{"compound": "hydrogen-covered AlN(000-1)", "system": "reaction CH3(g) + H* → CH4(g) (abstraction by a radical) at a surface N atom, three in four outer atoms covered by H, A = 1.00 nm²", "method": "r2SCAN+rVV10", "remark": "its k-points omit Γ, so the gap may be too wide", "E_HOMO − E_vac of the slab before the reaction step [eV]": -4.28, "E_LUMO − E_vac of the slab before reaction [eV]": -0.69, "post-reaction HOMO level of the slab relative to E_vac (any gaseous by-product removed) [eV]": -4.45}
{"compound": "amorphous InGaZnO₄ with 6.9 OH/nm²", "system": "band of the O-H stretch of OH bonded to Ga (one mode per cell) at the reacting site before the step O-H* + WF6 → O-WF5* + HF, 1.2 nm² surface cell", "method": "DFT (PBEsol)", "remark": "such values missed their lab check in r2SCAN+rVV10; one small patch, and a learned potential made the glass", "harmonic vibrational frequency [cm⁻¹]": 3717}